Calculated properties

Q: What does EAM (force field) give for monoclinic TaW₂Ti₄Cu₂ [C2/m] (remark: doubtful: it relaxed to a cell whose proportions differ from the given one's by over 8%; without LO-TO splitting)?
A: The highest Γ-point phonon frequency is 312 1/cm.

Task: estimate the PET-OMat-S (machine-learned potential) result for monoclinic BiAsTe₃ [P2₁/m] (remark: without LO-TO splitting).
Answer: highest Γ-point phonon frequency 185 1/cm

Q: What does SevenNet-0 (machine-learned potential) give for Hg2Zn3Se5 [R3m] (remark: without LO-TO splitting)?
A: The highest Γ-point phonon frequency is 203 1/cm.

Task: estimate the GGA-PBEsol result for monoclinic H₈NC₃Cl [P2₁/c] (remark: without LO-TO splitting).
Answer: highest Γ-point phonon frequency 3002 1/cm